wurtzite GaN in P63mc, Fe on Ga's site, charge -1, spin 2, about Cs symmetry, nucleus: Ga with 4 N at 1.90 to 1.96 Å, 3.19 Å from the atom with the most spin, mean of 2 alike by DD-PBE0 on HSE06 geometries (remark: the isotropic part lacks core polarization) → A_iso(⁶⁹Ga) 3.40 MHz, dipolar hyperfine coupling T(⁶⁹Ga) (A∥ = A_iso + 2T) 0.49 MHz